Calculations on the (001) surface of Au2Ag8In [C2/m] (18.7 Å film) with SOGGA yield a work function Φ of 4.34 eV.